Computed values

* GeV2Se5 [C2/m]: r2SCAN+rVV10 (remark: the magnetic order is undecided) largest atomic moment 1.55 μB, magnetisation 0.00 T, lead of parallel spins over the best other order -1 meV per magnetic atom
* CaTiVCoCu [Cmcm]: DFT (r2SCAN) largest atomic moment 1.32 μB, magnetisation 0.00 T, size of the spin polarisation at Fermi level 0.00 %, lead of parallel spins over the best other order -12 meV per magnetic atom
* NbWCo2 [P-3]: DFT (r2SCAN) largest atomic moment 1.99 μB, magnetisation 0.76 T, size of the spin polarisation at Fermi level 22 %, lead of parallel spins over the best other order 28 meV per magnetic atom
* ScHfTi2CoPd11 [Amm2]: DFT (r2SCAN) (remark: the magnetic order is undecided) largest atomic moment 1.79 μB, magnetisation 0.07 T, size of the spin polarisation at Fermi level 56 %, lead of parallel spins over the best other order 1 meV per magnetic atom
* Fe4Sb [I4/mmm]: DFT (r2SCAN) largest atomic moment 2.96 μB, magnetisation 1.84 T, size of the spin polarisation at Fermi level 35 %, lead of parallel spins over the best other order 32 meV per magnetic atom
* V2GaSn [P4/mmm]: DFT (r2SCAN) largest atomic moment 2.36 μB, magnetisation 0.00 T, size of the spin polarisation at Fermi level 0.00 %, lead of parallel spins over the best other order -208 meV per magnetic atom
* TiNbNi2 [P-3m1]: DFT (r2SCAN) largest atomic moment 0.65 μB, magnetisation 0.08 T, size of the spin polarisation at Fermi level 5 %
* K8Os3TaNb4O24 [P4/mmm]: DFT (r2SCAN) largest atomic moment 1.16 μB, magnetisation 0.00 T, lead of parallel spins over the best other order -141 meV per magnetic atom
* Ti2GaGe2 [P4/mbm]: DFT (r2SCAN) (remark: the magnetic order is undecided) largest atomic moment 0.37 μB, magnetisation 0.13 T, size of the spin polarisation at Fermi level 22 %, lead of parallel spins over the best other order 2.7 meV per magnetic atom
* Nb2Mn3Sn [P63/mmc]: DFT (PBEsol) largest atomic moment 1.33 μB, magnetisation 0.00 T, size of the spin polarisation at Fermi level 0.00 %, lead of parallel spins over the best other order -4 meV per magnetic atom
* MnCu3Al4 [R-3m]: DFT (r2SCAN) largest atomic moment 3.87 μB, magnetisation 0.00 T, size of the spin polarisation at Fermi level 0.00 %, lead of parallel spins over the best other order -13 meV per magnetic atom
* Sc2TaS5 [P-1]: r2SCAN+rVV10 (remark: the magnetic order is undecided) largest atomic moment 0.12 μB, magnetisation 0.00 T, size of the spin polarisation at Fermi level 0.00 %, lead of parallel spins over the best other order -1 meV per magnetic atom
* Mn2IrAl [P4/mmm]: DFT (r2SCAN) largest atomic moment 3.59 μB, magnetisation 0.00 T, size of the spin polarisation at Fermi level 0.00 %, lead of parallel spins over the best other order -160 meV per magnetic atom
* V3W5Cu2 [P-1]: DFT (r2SCAN) (remark: the magnetic order is undecided) largest atomic moment 1.28 μB
* BaLaO2 [P-3m1]: DFT (r2SCAN) largest atomic moment 0.30 μB, magnetisation 0.00 T, size of the spin polarisation at Fermi level 4 %
* FeZnP2 [P63/mmc]: DFT (r2SCAN) largest atomic moment 2.27 μB, magnetisation 0.00 T, size of the spin polarisation at Fermi level 0.00 %, lead of parallel spins over the best other order -55 meV per magnetic atom
* Ba2CaMnSe4 [P4/mmm]: DFT (r2SCAN) largest atomic moment 4.37 μB, magnetisation 0.00 T, lead of parallel spins over the best other order -14 meV per magnetic atom
* La2FeS4 [P-1]: HSE06+D3 largest atomic moment 3.38 μB, magnetisation 0.00 T, lead of parallel spins over the best other order -7 meV per magnetic atom
* Nb2MoO6 [P21/c]: DFT (r2SCAN) largest atomic moment 1.01 μB, lead of parallel spins over the best other order -16.8 meV per magnetic atom
* AcPtPb [P63/mmc]: DFT (r2SCAN) (remark: the magnetic order is undecided) largest atomic moment 0.12 μB, magnetisation 0.07 T, size of the spin polarisation at Fermi level 11 %, lead of parallel spins over the best other order 3 meV per magnetic atom
* KGdYCl4 [P1]: DFT (r2SCAN) (remark: the magnetic order is undecided) largest atomic moment 7.21 μB, magnetisation 0.22 T, lead of parallel spins over the best other order -31 meV per magnetic atom
* Sr2Gd2O5 [P4/mmm]: DFT (r2SCAN) largest atomic moment 6.77 μB, magnetisation 0.00 T, lead of parallel spins over the best other order -2 meV per magnetic atom
* Ti2MnAl5 [P4/mmm]: DFT (PBEsol) largest atomic moment 1.54 μB, magnetisation 0.00 T, size of the spin polarisation at Fermi level 0.00 %, lead of parallel spins over the best other order -9 meV per magnetic atom
* Fe21Al8O40 [P1]: r2SCAN+U largest atomic moment 3.94 μB, magnetisation 0.64 T, lead of parallel spins over the best other order -34 meV per magnetic atom